{"compound": "BaO5PdY2", "space_group": "P4/mbm, #127", "method": "DFT-r2SCAN", "bulk modulus [GPa]": 146}
{"compound": "AlPd4Si", "space_group": "Pnma, #62", "method": "DFT-r2SCAN", "bulk modulus [GPa]": 161}
{"compound": "C6Nb5Ti", "space_group": "C2/m, #12", "method": "DFT-PBEsol", "bulk modulus [GPa]": 313}
{"compound": "AsNbNi", "space_group": "Pnma, #62", "method": "r2SCAN+rVV10", "bulk modulus [GPa]": 208}
{"compound": "Ge4Y2Zr3", "space_group": "P2_1/c, #14", "method": "DFT-r2SCAN", "bulk modulus [GPa]": 109}
{"compound": "InS8Zr4", "space_group": "R-3m, #166", "method": "DFT-r2SCAN", "bulk modulus [GPa]": 23}
{"compound": "La2O7Pd2", "space_group": "Fd-3m, #227", "method": "r2SCAN+rVV10", "bulk modulus [GPa]": 183}
{"compound": "Co5Fe2Ni5", "space_group": "C2/m, #12", "method": "DFT-r2SCAN", "bulk modulus [GPa]": 210}
{"compound": "AsBi3Te2", "space_group": "C2/c, #15", "method": "r2SCAN+rVV10", "bulk modulus [GPa]": 50}
{"compound": "BeNi2Si", "space_group": "Fm-3m, #225", "method": "DFT-r2SCAN", "bulk modulus [GPa]": 218}
{"compound": "SeTe2", "space_group": "P6_3mc, #186", "method": "r2SCAN+D4", "bulk modulus [GPa]": 26}
{"compound": "discandium carbide", "space_group": "R-3m, #166", "method": "DFT-r2SCAN", "bulk modulus [GPa]": 85}
{"compound": "WC-type molybdenum monocarbide", "method": "r2SCAN+rVV10", "bulk modulus [GPa]": 370}
{"compound": "Cs24Cr7MoO28", "space_group": "P1", "method": "r2SCAN+U", "bulk modulus [GPa]": 33}
{"compound": "NbSnZr", "space_group": "I4/mmm, #139", "method": "DFT-PBEsol", "bulk modulus [GPa]": 136}
{"compound": "PtSiSr", "space_group": "P2_13, #198", "method": "DFT-r2SCAN", "bulk modulus [GPa]": 88}